DFT results

Sn2InCl5 (#14) | HSEsol | average volume per atom: 27.6 A^3/atom